Compound; System; Theory; Mean Bader charge of Nd [e]; Mean Bader charge of Hf [e]; Mean Bader charge of O [e]
neodymium-doped HfO2 in the polar Pca2_1 phase, Nd on 6.25% of cation sites with compensating V_O on 1.56% of O sites; clamped to the polar phase's (001) plane at -2% biaxial strain, in its own lowest orientation, one quasi-random Hf30Nd2O63 cell; r2SCAN+rVV10; 2.20; 2.72; -1.37